Computed values

| formula | symmetry | functional | theoretical excess of the least direct gap over the band gap by DD-RSH-CAM [eV] |
|---|---|---|---|
| NbSeF9 | R3 | DD-RSH-CAM with spin-orbit coupling | 0.00 |
| rocksaline MgWN2 | - | DD-RSH-CAM with spin-orbit coupling | 0.60 |
| Ba3AlHO4 | Pnma | DD-RSH-CAM with spin-orbit coupling | 0.00 |
| Bi2Al4O9 | Pbam | DD-RSH-CAM with spin-orbit coupling | 0.00 |
| Bi6O8S | R-3 | DD-RSH-CAM with spin-orbit coupling | 0.32 |
| B1 SrO | - | DD-RSH-CAM with spin-orbit coupling | 0.07 |
| CaMgTeSe | P21/m | DD-RSH-CAM with spin-orbit coupling | 0.02 |
| MgHfS2 | P6_3/mmc | DD-RSH-CAM with spin-orbit coupling | 0.76 |